Simulation summary

DFT-r2SCAN predicts that scheelite-type yttrium orthoarsenate has a maximum directional lattice thermal conductivity at 300 K from the Boltzmann transport equation with r2SCAN of 13.05 W/m·K and a κ_lat/α_linear (r2SCAN, 300 K) of 1.70 MW/m.